Simulation summary

Formula & System & Theory & Remark & Result \\
\hline
otherwise H-covered 4H-SiC(0001) with bilayer steps & reaction AlCl3(g) → AlCl2* + Cl* (dissociative adsorption) at two neighbouring atoms of a step's edge (bare C and bare C), 2.62 nm² cell & transition-state theory on r²SCAN+rVV10 & this method missed its lab check on barriers; a higher saddle may lie on the way; a spin crossing wasn't calculated; the saddle covers only a later part of the step & log10 of the gas-surface reaction rate in s⁻¹ per free site at a reactant gas pressure of 1 Torr and 1600 °C 4.1; base-10 logarithm of the rate constant (s⁻¹) at 1100 °C, with the start of the path as the reference state 11.6; base-10 logarithm of the rate constant (s⁻¹) at 1350 °C, with the start of the path as the reference state 11.7; base-10 logarithm of the rate constant (s⁻¹) at 1600 °C, with the start of the path as the reference state 11.8 \\
reaction CoCl2(g) + H2O(g) → Co(s) + 1/2 O2(g) + 2 HCl(g) & - & ωB97M(2) with measured sublimation enthalpies & the same calculation in ωB97M-V missed its lab check & enthalpy change of the reaction at 298 K 1.61 eV \\
wet-etch step in which aqueous F⁻ breaks the Si-O bond of SiH(OH)$_2$-OSiH$_3$ (a cluster representing HSQ) & associative pathway, 3 additional explicit waters, etchant concentration 1 mol/L & r²SCAN-D4/SMD//B3LYP-D4 & this method missed its lab check & G(reactant complex) − G(separated reactants) at 25 °C 6.1 kJ/mol; ΔG‡(TS1) vs. separated reactants (Si–F formation, 25 °C) 28.1 kJ/mol; ΔG(separated reactants → intermediate adduct) at 25 °C 19.3 kJ/mol; Gibbs energy of the Si–O cleavage transition state (TS2) at 25 °C measured from the reactants at infinite separation 42.1 kJ/mol; ΔG of the product complex vs. separated reactants (25 °C) 21.0 kJ/mol \\
GaN & Sb incorporated on the N sublattice, lowest formation energy configuration for each q & DD-r²SCAN & not checked against measurements & V$_{rel}$ (q = +1, E$_F$ = VBM) 23.2 Å3; trace of the relaxation volume tensor for q = +1, E$_F$ at the CBM 29.3 Å3; dE_f/dε_∥ ((001) biaxial strain, tension positive, charge state +1, E$_F$ = E$_{VBM}$) -436 meV/%; lowest slope of formation energy vs. tensile strain among defect orientations, uniaxial stress along [100], charge +1, Fermi level at the valence band maximum -189 meV/%; formation energy change per unit tensile strain under [100] uniaxial stress, highest value over orientations, q = +1, E$_F$ at the valence band maximum -126 meV/% \\
layered hexagonal (held flat) Al0.67Sc0.33N with Gd on 12.5% of the cation sites & stress-free, one quasi-random Al26Sc16Gd6N48 cell & r²SCAN & not checked against measurements & E − E$_{wz}$ 121.5 meV per formula unit \\
(0001) face of beta-Si$_3$N$_4$ carrying 6.0 NH$_2$ and 6.0 NH groups per square nanometer & etch step (*N)2(*NH)Si(OCH3) + HF(g) → (*N)2(*NH)SiF + CH3OH(g) (HF replacing OCH3), 1.50 nm² surface cell & rev-vdW-DF2//r²SCAN+rVV10 & r2SCAN+rVV10 missed its lab check on barriers & activation energy E$_a$ with respect to the adsorbed reactant state 1.79 eV; E(TS) − E(separated reactants) 1.12 eV; activation energy of the reverse reaction starting from the adsorbed products 1.97 eV \\
fluorine-passivated β-Ga$_2$O$_3$(010) with 11.6 fluorine atoms per nm² & reaction Ga(SCH3)3* → Ga vacancy + Ga(SCH3)3(g) at a top Ga atom (originally bonded to 3 F and 2 O), 1.37 nm² surface cell & ωB97M-V//r²SCAN+rVV10 & not checked against measurements; a state may be metastable; the surface is metastable, as it has a lower form & desorption energy of the volatile etch product 5.29 eV \\
amorphous MoO3 with 4.1 OH per nm² (a model of molybdenum's native oxide) & H2O adsorbed on a full inhibitor layer of aniline (bound by aniline + OH* → C6H6N* + H2O; 2.7 per nm²), 1.46 nm² cell & transition-state theory on rev-vdW-DF2//r²SCAN+rVV10 & r2SCAN+rVV10 missed its lab check on layers' densities and losses; one patch of a glass that a learned potential made & base-10 logarithm of the rate constant for desorption of the intact molecule in s⁻¹ at 150 °C 12.4 \\
gaseous FeH(CO)4 & name: tetracarbonylhydridoiron & ωB97M-V//ωB97X-D3(BJ) & - & E(cation, optimized) − E(cation, neutral geometry) -0.40 eV; energy change of the anion on relaxation from the neutral geometry -0.67 eV \\
bcc Mo(110) / P63/mmc Al3Ir(11-20) junction & bottom-up, matched 9:1 in-plane cells, ≤ 2.8% lattice strain, aligned close-packed directions & r²SCAN + Landauer transport & this method missed its lab check on sharp joins of pure metals; an idealized interface & ASR (area-specific resistance) 6.51 fΩ m²; mean electron reflection probability for incidence from the lower Mo 90.7 %; mean reflection probability, electrons incident from upper Al$_3$Ir 57.6 %; G/A (Landauer) 0.1139 ×10¹⁵ S/m² \\
an extra O atom in amorphous WSi2 & in one cell, at the most stable site, with nearby atoms Si 1.70, Si 1.75, Si 1.91 Å away, without zero-point energy & RPBE on rescaled r²SCAN geometries & not checked against measurements; a learned potential made the glass & E$_{sol}$ (most stable site, per atom, vs. triplet O$_2$ gas) -2.37 eV \\
pair of Mo(110) electrodes separated by amorphous Al$_2$O$_3$ & Mo atom (bonded to 1 O at 2.27 Å, 8 Mo at 2.61 to 3.21 Å and 1 Al at 2.78 Å; in the electrode's outer plane) in a stack & LAK ΔSCF on r²SCAN geometries & atoms' shifts narrowly missed their lab check; one small model of the interface; the stack has a lower, rebuilt form & Mo 3d5/2 core-level binding energy referenced to E$_F$ and calibrated against one experimental peak 227.91 eV; ΔE$_B$(Mo 3d) relative to the mean line inside the electrode -0.21 eV \\